First-principles data

According to DFT (PBE), a TiPdAlAs(1 0 0) slab (Pmn2₁) (3.6-Å-thick slab) has a work function of 4.19 eV. According to DFT (PBEsol), the neutral point defect Vac(Al) in zincblende AlP (32-atom supercell) (remark: doubtful: the moment doesn't fit the electron count, so bands are partly filled on this k-mesh) has a net spin moment of the cell of 1.889 μB and a largest spin moment on one atom of 0.181 μB. According to DFT (PBE), MgPbF₄ (P4/mmm) has an electron effective mass of 0.91 electron masses. According to r2SCAN+rVV10, a two-dimensional crystal of TaMoS₄ (Pmmn) (thickness of 2 layers) has a work function of 6.14 eV. At the SevenNet-l3i5 (machine-learned potential) level, Ga substituting for Al (site 1 of 4) in Nb3Al5 (Pmmm) (1 in 20) shows a substitution energy of 0.02 eV. At the DFT (PBE) level, NbP (I4₁md) (remark: doubtful: it includes the strain energy of another functional's geometry) shows a formation energy of -1.04 eV per atom. At the DFT (PBE) level, a rocksalt InN(0 0 1) slab (9.3-Å-thick slab) (remark: doubtful: it includes the strain energy of another functional's geometry) shows a surface energy of 0.69 J/m². According to MACE-MPA-0 (machine-learned potential), a neutral W vacancy (site 1 of 2) in TaW2Mo2C5 (P3m1) (40-atom cell, from the pure elements) has a formation energy of 4.50 eV. According to DFT (PBE), a CdZnAsI(112̄0) slab (R3m) (4.4-Å-thick slab) has a computed band gap of 2.45 eV. According to SevenNet-0 (machine-learned potential), the (100) surface of Ti2NbN3 (C2/m) (6.5 Å film) has a surface energy of 0.92 J/m². According to BLYP, tetragonal zircon BiVO4 (I41/amd) (remark: doubtful: it includes the strain energy of another functional's geometry) has a formation energy of -2.07 eV per atom. At the DFT-LDA level, Ga₂Al₂PAs₃ (P3m1) shows a computed widest gap near the Fermi level of 0.749 eV and a computed gap between filled and empty levels of 0.749 eV.